First-principles data

| formula | space group | method | result |
|---|---|---|---|
| Ag5 Au2 Sn1 | Pbam, No. 55 | r2SCAN | resistivity × MFP, worst axis 14.3 ×10⁻¹⁶ Ω m² |
| Ga1 Mg1 Sc1 | P63/mmc, No. 194 | r2SCAN | resistivity × MFP, worst axis 20.0 ×10⁻¹⁶ Ω m² |
| Pt2 Sr1 Ti1 Zn1 | I-4m2, No. 119 | r2SCAN | resistivity × MFP, worst axis 25.5 ×10⁻¹⁶ Ω m² |
| La3PSe2 | C2/c | r²SCAN+rVV10 | resistivity × MFP, worst axis 22.8 ×10⁻¹⁶ Ω m² |
| Ge2 Ir1 Mg4 Ru1 | P-6m2, No. 187 | r2SCAN | resistivity × MFP, worst axis 25.8 ×10⁻¹⁶ Ω m² |
| Cu2 Sn4 Sr3 | C2/m, No. 12 | r2SCAN | resistivity × MFP, worst axis 57.8 ×10⁻¹⁶ Ω m² |
| Cu6 Ga1 Pd1 | P-6m2, No. 187 | r2SCAN | resistivity × MFP, worst axis 11.5 ×10⁻¹⁶ Ω m² |
| Ga1 Ni2 V1 | I4/mmm, No. 139 | r2SCAN | resistivity × MFP, worst axis 21.9 ×10⁻¹⁶ Ω m² |
| Al2 Sr1 Zn3 | P6/mmm, No. 191 | r2SCAN | resistivity × MFP, worst axis 15.9 ×10⁻¹⁶ Ω m² |
| Cu2 Sr4 Zn3 | C2/m, No. 12 | r2SCAN | resistivity × MFP, worst axis 31.0 ×10⁻¹⁶ Ω m² |
| Co2 Ga2 Mg1 | P4/mbm, No. 127 | r2SCAN | resistivity × MFP, worst axis 37.9 ×10⁻¹⁶ Ω m² |
| Mn1 Ru3 Y2 | P63/mmc, No. 194 | r2SCAN | resistivity × MFP, worst axis 32.3 ×10⁻¹⁶ Ω m²; current spin polarization 18 % |
| Co1 La4 Pd1 | C2/c, No. 15 | r2SCAN | resistivity × MFP, worst axis 40.2 ×10⁻¹⁶ Ω m²; current spin polarization -4 % |
| Sr5Zn2Sn5 | C2/m | r2SCAN | resistivity × MFP, worst axis 610 ×10⁻¹⁶ Ω m² |
| Sb2 Sc6 Se3 Te1 | C2/m, No. 12 | r2SCAN | resistivity × MFP, worst axis 30.3 ×10⁻¹⁶ Ω m² |
| Ag2 Br4 Na1 | Imma, No. 74 | r²SCAN+rVV10 | resistivity × MFP, worst axis 62.8 ×10⁻¹⁶ Ω m² |
| Ta5Ni | C2/m | r2SCAN | resistivity × MFP, worst axis 16.5 ×10⁻¹⁶ Ω m² |
| γ-pentaniobium trisilicide | - | r2SCAN | resistivity × MFP, worst axis 34.0 ×10⁻¹⁶ Ω m² |
| Cr3 Ge4 Sc2 | P21/c, No. 14 | r2SCAN | resistivity × MFP, worst axis 57.7 ×10⁻¹⁶ Ω m² |
| Ag3 Pt5 | C2/m, No. 12 | r2SCAN | resistivity × MFP, worst axis 16.7 ×10⁻¹⁶ Ω m² |
| Ba2 Pt9 Sr1 | R-3m, No. 166 | r2SCAN | resistivity × MFP, worst axis 29.2 ×10⁻¹⁶ Ω m² |
| Ag8 Cu1 | P-31m, No. 162 | r2SCAN | resistivity × MFP, worst axis 9.99 ×10⁻¹⁶ Ω m² |
| HfTiNb | C2/m | r2SCAN | resistivity × MFP, worst axis 15.4 ×10⁻¹⁶ Ω m² |
| Sn1 Zr4 | Imma, No. 74 | r2SCAN | resistivity × MFP, worst axis 43.9 ×10⁻¹⁶ Ω m² |